First-principles data

Within Boltzmann equation in the hybrid HSE06, monoclinic indium metaphosphate (InP₃O₉) (space group No. 9) is found to have a relative coherence contribution to the lattice thermal conductivity at room temperature (HSE06) of 35.1 %, an anisotropy factor κ_lat(max)/κ_lat(min) at room temperature from the BTE with the HSE06 hybrid functional of 1.29, a smallest eigenvalue of κ_lat (HSE06, phonon BTE, T = 300 K) of 1.20 W/(m K), a HSE06 average phonon linewidth-to-frequency ratio at room temperature of 4.4 % and an average κL at room temperature (HSE06, BTE) of 1.34 W/(m K).
Experiment gives Ca2GeO4 (cunyite, Pnma) a thermal conductivity of 0.03 W/(cm K) (298 K, Cr4+-doped laser crystal). Ca2GeO4 (space group P-3m1) was studied in Boltzmann equation in the hybrid HSE06, where its relative coherence contribution to the lattice thermal conductivity at room temperature (HSE06) equals 8.06 %, its anisotropy factor κ_lat(max)/κ_lat(min) at room temperature from the BTE with the HSE06 hybrid functional equals 2.22, its smallest eigenvalue of κ_lat (HSE06, phonon BTE, T = 300 K) equals 2.96 W/(m K), its HSE06 average phonon linewidth-to-frequency ratio at room temperature equals 1.9 % and its average κL at room temperature (HSE06, BTE) equals 4.16 W/(m K).
monoclinic Mn₅O₈ (space group No. 12) was studied in Boltzmann equation in the hybrid HSE06, where its relative coherence contribution to the lattice thermal conductivity at room temperature (HSE06) equals 2.53 % and its HSE06 average phonon linewidth-to-frequency ratio at room temperature equals 1.1 %.
triclinic NiO₁₀Te₂V₂ (space group No. 2) was studied in Boltzmann equation in the hybrid HSE06, where its relative coherence contribution to the lattice thermal conductivity at room temperature (HSE06) equals 14.46 % and its HSE06 average phonon linewidth-to-frequency ratio at room temperature equals 2.8 %.
monoclinic Mo₂O₈Sn (space group No. 13) was studied in Boltzmann equation in the hybrid HSE06, where its relative coherence contribution to the lattice thermal conductivity at room temperature (HSE06) equals 6.12 %, its anisotropy factor κ_lat(max)/κ_lat(min) at room temperature from the BTE with the HSE06 hybrid functional equals 1.39, its smallest eigenvalue of κ_lat (HSE06, phonon BTE, T = 300 K) equals 5.16 W/(m K), its HSE06 average phonon linewidth-to-frequency ratio at room temperature equals 1.7 % and its average κL at room temperature (HSE06, BTE) equals 6.08 W/(m K).
GaAlSb2 (space group R3m) was studied in Boltzmann equation in the hybrid HSE06, where its relative coherence contribution to the lattice thermal conductivity at room temperature (HSE06) equals 0.12 %, its anisotropy factor κ_lat(max)/κ_lat(min) at room temperature from the BTE with the HSE06 hybrid functional equals 1.05, its smallest eigenvalue of κ_lat (HSE06, phonon BTE, T = 300 K) equals 41.85 W/(m K), its HSE06 average phonon linewidth-to-frequency ratio at room temperature equals 0.4 % and its average κL at room temperature (HSE06, BTE) equals 43.38 W/(m K).
Within Boltzmann equation in the hybrid HSE06, trigonal magnesium orthogermanate (Mg₂GeO₄) (space group No. 164) is found to have a relative coherence contribution to the lattice thermal conductivity at room temperature (HSE06) of 7.26 %, an anisotropy factor κ_lat(max)/κ_lat(min) at room temperature from the BTE with the HSE06 hybrid functional of 2.08, a smallest eigenvalue of κ_lat (HSE06, phonon BTE, T = 300 K) of 4.19 W/(m K), a HSE06 average phonon linewidth-to-frequency ratio at room temperature of 2.1 % and an average κL at room temperature (HSE06, BTE) of 5.71 W/(m K).
Within Boltzmann equation in the hybrid HSE06, triclinic MgMn₂O₈P₂ (space group No. 2) is found to have a relative coherence contribution to the lattice thermal conductivity at room temperature (HSE06) of 9.53 % and a HSE06 average phonon linewidth-to-frequency ratio at room temperature of 3.1 %.
orthorhombic La₂O₄Zn (space group No. 62) was studied in Boltzmann equation in the hybrid HSE06, where its relative coherence contribution to the lattice thermal conductivity at room temperature (HSE06) equals 11.52 %, its anisotropy factor κ_lat(max)/κ_lat(min) at room temperature from the BTE with the HSE06 hybrid functional equals 1.66, its smallest eigenvalue of κ_lat (HSE06, phonon BTE, T = 300 K) equals 2.62 W/(m K), its HSE06 average phonon linewidth-to-frequency ratio at room temperature equals 3.8 % and its average κL at room temperature (HSE06, BTE) equals 3.51 W/(m K).
triclinic CuFNbO₃ (space group No. 2) was studied in Boltzmann equation in the hybrid HSE06, where its relative coherence contribution to the lattice thermal conductivity at room temperature (HSE06) equals 5.63 % and its HSE06 average phonon linewidth-to-frequency ratio at room temperature equals 2.0 %.
Within Boltzmann equation in the hybrid HSE06, α-ferrous sulphate is found to have a relative coherence contribution to the lattice thermal conductivity at room temperature (HSE06) of 7.30 % and a HSE06 average phonon linewidth-to-frequency ratio at room temperature of 2.7 %.
orthorhombic CrLiNaO₄ (space group No. 63) was studied in Boltzmann equation in the hybrid HSE06, where its relative coherence contribution to the lattice thermal conductivity at room temperature (HSE06) equals 13.66 %, its anisotropy factor κ_lat(max)/κ_lat(min) at room temperature from the BTE with the HSE06 hybrid functional equals 2.30, its smallest eigenvalue of κ_lat (HSE06, phonon BTE, T = 300 K) equals 1.56 W/(m K), its HSE06 average phonon linewidth-to-frequency ratio at room temperature equals 7.4 % and its average κL at room temperature (HSE06, BTE) equals 2.46 W/(m K).